{"formula": "SbP2O7", "sg": "Pna21", "xc": "r2SCAN", "energy separation between the two highest valence bands [eV]": 0.00}
{"formula": "La3SiN3Se2", "sg": "R-3", "xc": "r2SCAN", "energy separation between the two highest valence bands [eV]": 0.00}
{"formula": "NaLaSeS", "sg": "R3m", "xc": "r²SCAN+rVV10", "energy separation between the two highest valence bands [eV]": 0.00}
{"formula": "NaBe4SbO7", "sg": "P63mc", "xc": "r2SCAN", "energy separation between the two highest valence bands [eV]": 0.01}
{"formula": "Na3Sc2RhO6", "sg": "C2/m", "xc": "r2SCAN", "energy separation between the two highest valence bands [eV]": 0.04}
{"formula": "silver mercury iodide (Ag2HgI4)", "sg": "P-42m", "xc": "r²SCAN+rVV10", "energy separation between the two highest valence bands [eV]": 0.00}
{"formula": "Sc2Zr5O13", "sg": "R3", "xc": "r2SCAN", "energy separation between the two highest valence bands [eV]": 0.08}
{"formula": "K2TaO3F", "sg": "I4mm", "xc": "r2SCAN", "energy separation between the two highest valence bands [eV]": 0.61}
{"formula": "LiPaGeS4", "sg": "Imma", "xc": "r2SCAN", "energy separation between the two highest valence bands [eV]": 0.02}
{"formula": "ordered Mg0.5Hg0.5Br2", "sg": "R-3m", "xc": "r²SCAN+rVV10", "energy separation between the two highest valence bands [eV]": 0.00}
{"formula": "Cs2RaI4", "sg": "C2/m", "xc": "r²SCAN+rVV10", "energy separation between the two highest valence bands [eV]": 0.28}
{"formula": "AuAsF6", "sg": "Ia-3", "xc": "r2SCAN", "energy separation between the two highest valence bands [eV]": 0.00}
{"formula": "LaMg3As3", "sg": "Pnma", "xc": "r2SCAN", "energy separation between the two highest valence bands [eV]": 0.09}
{"formula": "La2Bi2Ti3O12", "sg": "Fmm2", "xc": "r2SCAN", "energy separation between the two highest valence bands [eV]": 0.00}
{"formula": "rubidium potassium copper arsenide (Rb2K3CuAs2)", "sg": "P63/mmc", "xc": "r²SCAN+rVV10", "energy separation between the two highest valence bands [eV]": 0.00}
{"formula": "C16H15NO3S", "sg": "P-1", "xc": "r²SCAN+rVV10", "energy separation between the two highest valence bands [eV]": 0.17}
{"formula": "beryllium rhenium oxide (BeRe2O8)", "sg": "P-3m1", "xc": "r²SCAN+rVV10", "energy separation between the two highest valence bands [eV]": 0.04}
{"formula": "TlAcTeO6", "sg": "P-31c", "xc": "r2SCAN", "energy separation between the two highest valence bands [eV]": 0.00}
{"formula": "Sn2P2Se6", "sg": "Pc", "xc": "r²SCAN+rVV10", "energy separation between the two highest valence bands [eV]": 0.00}
{"formula": "NaZr2(PO4)3", "sg": "R-3c", "xc": "r2SCAN", "energy separation between the two highest valence bands [eV]": 0.00}
{"formula": "ordered Ba0.75Ca0.25O", "sg": "Amm2", "xc": "r2SCAN", "energy separation between the two highest valence bands [eV]": 0.02}
{"formula": "C12H10N4O2", "sg": "C2/c", "xc": "r²SCAN+rVV10", "energy separation between the two highest valence bands [eV]": 0.00}
{"formula": "C6H14O9", "sg": "C2/c", "xc": "r²SCAN+rVV10", "energy separation between the two highest valence bands [eV]": 0.00}
{"formula": "C3H4F3NO", "sg": "P21/c", "xc": "r²SCAN+rVV10", "energy separation between the two highest valence bands [eV]": 0.00}